DFT results

r2SCAN+rVV10//rev-vdW-DF2 run on I(ads) on Ru(0001) precovered by 1,3-cyclohexadiene at 1.9 molecules per nm², 1.59 nm² cell, chd: 1,3-cyclohexadiene (remark: the same calculation in rev-vdW-DF2 missed its lab check on clean surfaces) finished: chemisorption or physisorption energy (negative if bound) = -3.63 eV
optB88-vdW//rev-vdW-DF2 run on H2O on Rh(211) with 7.5 preadsorbed O atoms per nm², 1.07 nm² cell (remark: the same calculation in rev-vdW-DF2 missed its lab check on clean surfaces) finished: chemisorption or physisorption energy (negative if bound) = -0.55 eV, ΔE_ads relative to the clean surface (positive = weaker adsorption) = 0.11 eV
r2SCAN+rVV10 run on hexafluoroacetylacetone (enol) adsorbed on Si(110), with one H on each top Si atom, coverage 0.80 per nm², intact (remark: not checked against measurements; at best metastable, as a reacted form is lower in r2SCAN+rVV10) finished: E_slab+ads − E_slab − E_ads,free = -0.46 eV
r2SCAN+rVV10//rev-vdW-DF2 run on I* on Al-terminated RuAl(100) pre-covered with 5.6 I nm⁻², 1.07 nm² cell (remark: the same calculation in rev-vdW-DF2 missed its lab check on clean surfaces) finished: chemisorption or physisorption energy (negative if bound) = -2.39 eV, ΔE_ads relative to the clean surface (positive = weaker adsorption) = 0.71 eV
rev-vdW-DF2 run on HCOOH on EtCp-precovered Mo(110) (2.3 EtCp/nm²), 1.75 nm² cell (remark: this method missed its lab check on clean surfaces) finished: chemisorption or physisorption energy (negative if bound) = -1.48 eV
optB88-vdW//rev-vdW-DF2 run on CF3CHO adsorbate on Ir(100) (remark: the same calculation in rev-vdW-DF2 missed its lab check) finished: chemisorption or physisorption energy (negative if bound) = -1.38 eV, formation energy relative to H2O(g), CH4(g), HF(g) and H2(g) = 3.30 eV